First-principles data

Zn2In2As2SeS (Pm), +2.25% shear strain between [100] and [010]; r²SCAN; median energy of the optical transitions 4.691 eV; energy relative to the unstrained cell 0.726 meV/atom; shear stress 0.408 GPa
orthorhombic Hf2ZrCo4Ge2Si2 (Immm); PBEsol; elastic Debye temperature 468.1 K
In4P2AsSb (P3m1); PET-OMat-S (machine-learned potential); bulk modulus 47 GPa
triclinic H2AlCl5 (P1); HSE06+D3 (remark: doubtful); hole mass (harmonic mean over directions) 5.534 m_e
monoclinic CoSi2 (C2/m); HSE06 (remark: doubtful: it includes the strain energy of another functional's geometry); formation energy -0.2 eV/atom; vs experimental value: CoSi2 (Fm-3m): formation enthalpy -24.6 kcal/mol (298 K)
monoclinic LiCrO2 (C2/m), (001) in-plane biaxial strain of -0.75%; rigid-ion Morse (force field) (remark: doubtful: it relaxed to a cell whose proportions differ from the given one's by over 8%); energy relative to the unstrained cell 1.285 meV/atom; mean in-plane stress, positive in tension -3.156 GPa
trigonal BaMgAg2As2O8 (P-3), at the lattice parameters of BaMgAg2V2O8; r²SCAN; mean electron effective mass 0.36 m_e
trigonal Pt9LiAg2 (P-3m1), (0001) in-plane biaxial strain of -1.6%; PBEsol; density of states within about 0.4 eV of the Fermi level 0.758 states/eV per atom; energy relative to the unstrained cell 10.16 meV/atom; mean in-plane stress, positive in tension -7.046 GPa
Heusler TiFe2Sn (Fm-3m); r²SCAN; calculated band gap 0.4 eV
cubic ordered Cd0.25Hg0.75S (P-43m); r²SCAN; volume 26 Å³/atom
orthorhombic LaFeSi2 (Cmcm); SevenNet-l3i5 (machine-learned potential); formation energy -0.7 eV/atom
trigonal PdNi4Cu4In3 (P3m1), at p = 6 GPa; r²SCAN; volume 13 Å³/atom
Ca3LaSe4 (Cmmm); MACE-MPA-0 (machine-learned potential); formation energy -2.0 eV/atom
orthorhombic Mg2Cd3AuCu2 (C222); SevenNet-l3i5 (machine-learned potential); lowest optical phonon at the zone centre (negative if imaginary) 25.93 cm⁻¹
triclinic Mg2SiGeO6 (P1), under uniaxial strain of -0.75% in the [001] direction; r²SCAN; longest distance from Mg to its first shell of neighbours 2.272 Å; mean transverse strain 0.430 %
orthorhombic SrSnO3 (Imma); HSE06; mean electron effective mass 0.31 m_e